Simulation summary

Task: estimate the DFT (r2SCAN) result for Rh2ZrGe [Cmcm].
Answer: reflectance (450 nm) 48 %, reflectance (550 nm) 48 %, reflectance (633 nm) 49 % and reflectance (650 nm) 51 %